First-principles data

crystal  symmetry  theory  remark  computed onset above band gap [eV]  onset of direct absorption at 10 per μm [eV]  direct absorption at 589 nm [per μm]  efficiency of an ideal solar cell 0.5 μm thick by direct absorption [%]
Ba4Te3F2  C2/m  r2SCAN+rVV10 shifted to the HSE06 gap  -  0.21  2.98  0.00  9.1
orthorhombic PuZnCsSe3  #63  r2SCAN+rVV10 shifted to the HSE06 gap  -  0.58  2.77  0.00  9.5
monoclinic lanthanum titanium oxynitride  #4  r2SCAN shifted to the HSE06 gap  -  0.49  3.08  0.00  5.0
orthorhombic manganese gallate  #74  r2SCAN+U shifted to the HSE06 gap  -  1.22  4.45  0.48  11.2
triclinic CrGa2S4  #2  r2SCAN+rVV10 shifted to the HSE06 gap  -  0.02  1.32  13  28.3
monoclinic HgCuTl2I6  #12  r2SCAN+rVV10 shifted to the HSE06 gap  -  0.14  1.27  16  24.7
monoclinic Ag2Ge3Te4  #12  r2SCAN+rVV10 shifted to the HSE06 gap  -  0.49  1.28  96  14.3
trigonal MoW2Se2S4  #156  r2SCAN+rVV10 shifted to the HSE06 gap  -  0.92  2.13  9.2  11.6
AgCdF6  P-1  r2SCAN shifted to the HSE06 gap  -  0.13  2.39  6.9  18.4
Ca4GeP4  P42/nmc  r2SCAN shifted to the HSE06 gap  -  0.83  2.31  4.9  15.0
BaDyFe2O5  Pmma  r2SCAN+U shifted to the HSE06 gap  4f levels left out  0.41  3.25  0.15  8.1
tetragonal NdPrS2F2  #99  r2SCAN shifted to the HSE06 gap  4f levels left out  0.48  4.54  0.00  9.5
monoclinic Ti2MnLi2S6  #12  r2SCAN shifted to the HSE06 gap  -  0.15  1.13  12  26.5
monoclinic HgBi4SeS6  #12  r2SCAN shifted to the HSE06 gap + spin-orbit coupling  -  0.15  1.73  31  24.8
rhombohedral SrBaAsCl  #160  r2SCAN+rVV10 shifted to the HSE06 gap  -  0.11  2.37  4.4  21.8
monoclinic SnSeS  #12  r2SCAN+rVV10 shifted to the HSE06 gap  -  0.78  3.03  1.4  14.7